* splitting of the silicon model compound SiH2F-SiH3 at the Si-Si bond by the F⁻ anion in water, 3 extra explicit H2O, [etchant] = 1 M, associative pathway: DLPNO-CCSD(T)/CBS//B3LYP-D4 plus ωB97M-V/SMD solvation (remark: this method missed its lab check) Gibbs free energy change from the separated reactants to the product complex at 25 °C -100.7 kJ mol⁻¹